Sr2CuP2O8 in C2/m; PBEsol+DMFT (remark: not the ground state); largest lasting moment of a d shell in the paramagnet 0.856 μB; largest instantaneous moment of a d shell 0.936 μB
Hf4Se8Te2Zr in #156, neutral Hf vacancy (V(Hf)) (site 2 of 4), 45-atom cell, from the pure elements; PET-MAD-S 1.6 (machine-learned potential) (remark: doubtful: it includes the strain energy of another functional's geometry); formation energy 5.36 eV